First-principles data

## isolated Ag adatom at a close-packed step of the Ag(100) surface
r2SCAN+rVV10 results
distance to the nearest Ag atom (at the step's foot): 2.74 Å
Bader charge (at the step's foot): -0.02 e
magnitude of its Hirshfeld spin moment (at the step's foot): 0.00 μB